{"formula": "Ag₂CdGeS₄", "sg": "Pmn2₁, orthorhombic", "xc": "r2SCAN, Reuss's bound at 300 K", "bulk modulus in the Reuss approximation at T = 300 K from the r2SCAN meta-GGA [GPa]": 56.7}